DFT results

Q: What does r²SCAN give for NbPd4Al5 [P4/mmm]?
A: The nearest-neighbour Pd–Al distance is 2.62 Å and the nearest-neighbour Nb–Al distance is 2.87 Å.

Task: estimate the r²SCAN result for Cr4RuIr [F-43m].
Answer: distance between nearest chromium atoms 2.34 Å, nearest-neighbour Cr–Ru distance 2.74 Å and nearest-neighbour Cr–Ir distance 2.75 Å

Task: estimate the r²SCAN+U+rVV10 result for KMgCrBr6 [P-31c].
Answer: nearest-neighbour Cr–Br distance 2.52 Å, nearest-neighbour Mg–Br distance 2.65 Å and nearest-neighbour K–Br distance 3.21 Å

Q: What does r²SCAN+rVV10 give for Tl2AgPSe4 [I-4]?
A: The nearest-neighbour P–Se distance is 2.23 Å, the nearest-neighbour Ag–Se distance is 2.63 Å and the nearest-neighbour Tl–Se distance is 3.19 Å.